r2SCAN+rVV10//rev-vdW-DF2 gives the reaction Ru(CH2C(CH)CH2)(CO)3* → Ru(CO)3* + CH2C(CH)CH2* on Ru/Si-terminated CsCl-type RuSi(110) (remark: this method puts whole depositions too far uphill) a Δ$_r$E for separately adsorbed species of -0.08 eV. PBE0-D3(BJ) on r2SCAN+rVV10 geometries gives the reaction Ti-O + H2O → Ti-OH + H-O of one molecule with one Ti-O bond in amorphous SrTiO3 (at one 1.76 Å bond picked for a low transition state, with the attacked Ti bonded to 5 O, and the leaving O to 1 Ti and 2 Sr at angles of 96° and 141° to the bond) (remark: the same calculation in r2SCAN+rVV10 missed its lab check on reaction energies; a learned potential made the glass; other bonds change too; the search is unsure in glasses with a metal; the attacked bond doesn't fully break) an energy of reaction from the separated gas molecule and glass, negative when energetically favored of -0.95 eV. rev-vdW-DF2 predicts that formation of TiI3* and HI* from TiI4* and H* on Al-terminated γ-TiAl(110) (remark: this method puts whole depositions too far uphill; an adsorbed state has a lower form, perhaps behind a barrier) has a Δ$_r$E for separately adsorbed species of 0.27 eV. optB88-vdW//r2SCAN+rVV10 gives the reaction O-[C3H9Si]* + MoCl5 → O-MoCl4* + [C3H9Si]Cl at a full inhibitor layer of (dimethylamino)trimethylsilane (bound by SiMe3(NMe2) + H* → SiC3H9* + C2H7N; 2.0 per nm²) on β-Si$_3$N$_4$(0001) slab carrying 6.0 OH and 6.0 NH surface groups per nm² (supercell area of 1.50 nm²) (remark: not checked against measurements; the separated products may be too high; the slab has a lower form) a ΔE, separated reactants → separated products of 0.27 eV. r2SCAN+rVV10//rev-vdW-DF2 gives the loss of one H atom from adsorbed CH$_2$CHOH to the Rh(111) surface, leaving CH$_2$COH* and H* (remark: not checked against measurements; the slab's lower magnetic state isn't used) a Δ$_r$E for separately adsorbed species of -0.26 eV. r2SCAN+rVV10//rev-vdW-DF2 predicts that CH$_3$C(CH$_2$)N* + O* → CH$_3$C(CH)N* + OH* on Mo(110) (remark: not checked against measurements) has a Δ$_r$E for separately adsorbed species of 0.70 eV. RPBE//r2SCAN+rVV10 gives the reaction O-Sn(NMe2)3* → O-SnH(NMe2)2* + MeN=CH2 (β-hydride elimination; following O-H* + Sn(NMe2)4 → O-Sn(NMe2)3* + HNMe2; the grafted Sn is bonded to one O of the surface) on hydroxylated α-cristobalite SiO$_2$(101) with 4.9 single silanols per nm² (surface supercell of 1.63 nm²) (remark: not checked against measurements) a best-site reaction energy, products separated of 0.65 eV. r2SCAN+rVV10 predicts that the reaction [C4H9S]* + HfCp2Cl2 → Cl* + [C4H9S]Hf(C5H5)2Cl (HfCp2Cl2 = dichlorobis(cyclopentadienyl)hafnium) at a full inhibitor layer of butanethiol (bound by BuSH → C4H9S* + ½ H2; 5.7 per nm²), less one molecule per cell, on bare Ru(0001) (1.57 nm² cell) (remark: not checked against measurements) has a ΔE, separated reactants → separated products of 1.24 eV. rev-vdW-DF2 predicts that the reaction Ir(MeCp)(cod)* + O* → Ir(MeCp)* + cyclo[CH(O)CH2CH2CHCHCH2CH2CH]* on Ir(211) (cod: 1,5-cyclooctadiene) (remark: this method puts whole depositions too far uphill) has a Δ$_r$E for separately adsorbed species of -0.50 eV. RPBE//rev-vdW-DF2 predicts that *CH$_3$OH → *CH$_2$OH + *H on Al$_3$Ta(110) (Al-terminated) (remark: not checked against measurements) has a Δ$_r$E for separately adsorbed species of 0.50 eV. r2SCAN+rVV10//rev-vdW-DF2 gives SiClF$_2$* decomposition to SiF$_2$* + Cl* on the Si termination of C49-TiSi$_2$(021) in the a < c < b cell setting (remark: not checked against measurements) a Δ$_r$E for separately adsorbed species of -0.51 eV. r2SCAN+rVV10//rev-vdW-DF2 gives the surface reaction N$_2$* → 2 N* over the Si-terminated (10$\bar{1}$2) plane of NbSi$_2$ (remark: not checked against measurements; the surface itself rearranges) a Δ$_r$E for separately adsorbed species of -2.08 eV. optB88-vdW//rev-vdW-DF2 predicts that the loss of one H atom from adsorbed COH to the Ni(111) surface, leaving CO* and H* (remark: not checked against measurements) has a Δ$_r$E for separately adsorbed species of -1.02 eV. r2SCAN+rVV10//rev-vdW-DF2 gives the reaction TiI2* + H* → TiI* + HI* on Al-terminated Al3Ti(110) (remark: this method puts whole depositions too far uphill) a Δ$_r$E for separately adsorbed species of 2.06 eV. optB88-vdW//rev-vdW-DF2 gives the step in which adsorbed MoI$_4$ and adsorbed SiI$_3$ react to give adsorbed MoI$_3$ and adsorbed SiI$_4$ on Si-terminated tetragonal MoSi$_2$(112) (remark: this method puts whole depositions too far uphill; an adsorbate has partly split) a Δ$_r$E for separately adsorbed species of -1.32 eV. RPBE//rev-vdW-DF2 predicts that CHC(ads) → CH(ads) + C(ads) on Si-terminated Mo$_5$Si$_3$(110) (remark: not checked against measurements) has a Δ$_r$E for separately adsorbed species of 0.32 eV.